Calculated properties

trigonal ZnSiN2 [#156] by GGA-PBE -> θ_D from the mean sound velocity 663.3 K
trigonal ordered Si0.5Sn0.5 [#156] by r²SCAN -> θ_D from the mean sound velocity 335.8 K
rhombohedral ordered Sn0.2Ge0.8 [#160] by GFN1-xTB (tight binding) -> θ_D from the mean sound velocity 255.2 K
rhombohedral InAlS3 [#155] by DFT-LDA -> θ_D from the mean sound velocity 380.2 K